HSE06 + spin-orbit coupling run on hexagonal BaCuSb (P6₃/mmc), holes finished: thermopower S with 1e+18 carriers/cm³ at 900 K = 16 uV/K, thermopower S with 1e+19 carriers/cm³ at 900 K = 31 uV/K, thermopower S with 1e+20 carriers/cm³ at 900 K = 92 uV/K
HSE06 + spin-orbit coupling run on TlHPO3 (P21/c), holes finished: thermopower S with 1e+18 carriers/cm³ at 900 K = 738 uV/K, thermopower S with 1e+19 carriers/cm³ at 900 K = 539 uV/K, thermopower S with 1e+20 carriers/cm³ at 900 K = 341 uV/K, thermopower S with 1e+21 carriers/cm³ at 900 K = 146 uV/K
HSE06 + spin-orbit coupling run on ZnBeTe2 (Pmn21), holes finished: thermopower S with 1e+18 carriers/cm³ at 900 K = 568 uV/K, thermopower S with 1e+19 carriers/cm³ at 900 K = 373 uV/K, thermopower S with 1e+20 carriers/cm³ at 900 K = 199 uV/K, thermopower S with 1e+21 carriers/cm³ at 900 K = 74 uV/K
HSE06 + spin-orbit coupling run on cubic Sc₃GaC (Pm3̄m), holes finished: thermopower S with 1e+18 carriers/cm³ at 900 K = -11 uV/K, thermopower S with 1e+19 carriers/cm³ at 900 K = -8 uV/K, thermopower S with 1e+20 carriers/cm³ at 900 K = 15 uV/K, thermopower S with 1e+21 carriers/cm³ at 900 K = 99 uV/K